At the r²SCAN+D3(BJ) level, InSiS3 (C2/m) shows a V/N of 22.1 Å3/atom.